{"compound": "monoclinic NiPdSi₂", "space_group": "P2₁", "system": "(1 0 0) facet, 4.5 Å thick film", "method": "DFT-PBEsol", "E_vac − EF [eV]": 4.81}
{"compound": "rhombohedral ClO₃Rb", "space_group": "R3m", "system": "(11-20) facet, 6.1 Å thick film", "method": "DFT-PBEsol", "calculated Eg^dir [eV]": 5.105}
{"compound": "cubic CN₃Zr₄", "space_group": "Pm-3m", "system": "neutral interstitial C, relative to the pure elements, supercell of 32 atoms", "method": "DFT-r2SCAN", "remark": "doubtful: it includes the strain energy of another functional's geometry", "formation enthalpy [eV]": 4.70}
{"compound": "B2 ScRh", "space_group": "Pm-3m", "system": "(110) surface, 11.3 Å film", "method": "DFT-r2SCAN", "surface energy σ [J m⁻²]": 1.74}
{"compound": "tetragonal CrN₂Zr", "space_group": "P4/mmm", "system": "(1 1 0) facet, 8.8 Å thick film", "method": "DFT-PBE", "magnetic moment [Bohr magnetons per atom]": 0.73}
{"compound": "trigonal ordered Mg₀.₁₂₅Cd₀.₃₇₅Zn₀.₅O", "space_group": "P3m1", "method": "MACE-MPA-0+D3(BJ) (machine-learned potential)", "second-order elastic constant C44 [GPa]": 21.46, "frequency of the highest optical mode at Γ in the computed cell [cm^-1]": 551.3, "alloy formation enthalpy from the P3m1 parent compounds CdZnO₂ and MgZnO₂ [meV/atom]": 0.146, "Poisson's ratio (Voigt–Reuss–Hill average)": 0.390, "aggregate compressional wave velocity VP [km/s]": 5.080, "transverse acoustic velocity vT in polycrystalline form [km/s]": 2.161}
{"compound": "MgPbHfTiO6", "space_group": "R3m", "method": "MACE-MPA-0 (machine-learned potential)", "volume per atom [Å^3/atom]": 13.4}
{"compound": "monoclinic NiO₄W", "space_group": "P2/c", "system": "neutral Ni vacancy, periodic cell with 24 atoms", "method": "DFT (LDA)", "remark": "not the ground state", "total magnetization of the cell [μB]": 4, "maximum spin magnetic moment on a single atom [μB]": 1.171}
{"compound": "NbN", "space_group": "Fm-3m", "method": "LAK", "D(E) averaged from about 0.4 eV below to about 0.4 eV above EF [states/eV per atom]": 0.429}
{"compound": "3R-MoSSe", "space_group": "R3m", "system": "sheet, 1 layer", "method": "PBE+D3(BJ)", "remark": "doubtful", "me* [m_0]": 0.55}
{"compound": "trigonal O₂Sn", "space_group": "P3₁21", "system": "(0001) facet, 10.4 Å thick film", "method": "DFT-r2SCAN", "remark": "doubtful: it includes the strain energy of another functional's geometry", "surface energy σ [J m⁻²]": 0.71}
{"compound": "zinc-blende CdTe", "space_group": "F-43m", "method": "HSE06@PBE", "calculated VBM–CBM gap [eV]": 1.47, "experimental value": "band gap = 1.44 eV (cubic, direct)"}
{"compound": "tetragonal Ge", "space_group": "I4₁/amd", "system": "neutral vacancy, +1% biaxial strain in the (001) plane, 32-atom supercell", "method": "DFT-PBEsol", "mean outward displacement of first-shell atoms from the defect site [Å]": -0.368, "maximum atomic displacement in the host lattice [Å]": 0.374}
{"compound": "tetragonal Cl₂K₂Na₂O", "space_group": "I4/mmm", "method": "DFT-r2SCAN", "volume per atom [Å^3/atom]": 26.3}
{"compound": "RbSO2F", "space_group": "P21/m", "system": "H substituting for O, 25% H", "method": "DFT-r2SCAN", "remark": "doubtful", "total magnetization of the cell [μB]": 0.200, "maximum spin magnetic moment on a single atom [μB]": 0.083}
{"compound": "rock-salt CNb", "space_group": "Fm-3m", "system": "(0 0 1) facet, 4.5 Å thick film", "method": "DFT-PBE", "surface energy σ [J m⁻²]": 1.55, "experimental value": "CNb (Fm-3m): mean surface energy = 2.35 J/m²"}